Simulation summary

## Fe2NiGa (space group F-43m)
r2SCAN meta-GGA results
mean formation energy of a set of vacancies: 0.63 eV

## Co3NiSi8 (space group #221)
r2SCAN meta-GGA results
mean formation energy of a set of vacancies: 1.98 eV

## Mg2Al7 (space group #162)
GGA-PBEsol results
mean formation energy of a set of vacancies: 0.83 eV

## hexagonal Laves phase MgIr2
r2SCAN meta-GGA results
mean formation energy of a set of vacancies: 1.57 eV

## Rh4AlGe3 (space group #146)
r2SCAN meta-GGA results
mean formation energy of a set of vacancies: 0.86 eV

## ScNi2Ga (space group #194)
r2SCAN meta-GGA results
mean formation energy of a set of vacancies: 1.56 eV

## Ni2Ge (space group #62)
r2SCAN meta-GGA results
mean formation energy of a set of vacancies: 0.55 eV

## TiRh8 (space group #139)
r2SCAN meta-GGA results
mean formation energy of a set of vacancies: 2.05 eV

## Fe5Pd7 (space group P4/mmm)
GGA-PBEsol results
mean formation energy of a set of vacancies: 1.49 eV

## Hf4CuSi4 (space group C2/m)
r2SCAN meta-GGA results
mean formation energy of a set of vacancies: 2.36 eV

## FeIr4 (space group #87)
r2SCAN meta-GGA results
mean formation energy of a set of vacancies: 1.96 eV

## ScIrSi2 (space group #62)
r2SCAN meta-GGA results
mean formation energy of a set of vacancies: 1.91 eV

## CaCu2Zn9 (space group #141)
r2SCAN meta-GGA results
mean formation energy of a set of vacancies: 1.19 eV

## Gd5Bi3 (space group #193)
r²SCAN+rVV10 results
mean formation energy of a set of vacancies: 1.06 eV

## Ni5Al3 (space group #65)
r2SCAN meta-GGA results
mean formation energy of a set of vacancies: 1.31 eV

## Sc3Si2 (space group P4/mbm)
r2SCAN meta-GGA results
mean formation energy of a set of vacancies: 1.79 eV